Q: What does r²SCAN+rVV10 give for the etch step (*O)Si(CH3)3 + HF(g) + NH3(g) → (*O)SiF(CH3)2 + CH4(g) + NH3(g) (HF replacing CH3, with NH3 as the proton's relay) on tetragonal α-cristobalite SiO2(101) slab covered by 2.4 OSi(CH3)3 and 2.4 OH per nm² (A = 1.63 nm² per surface cell) (remark: not checked against measurements; a better way to the gas may need less)?
A: The total desorption energy of both gaseous products is 0.66 eV.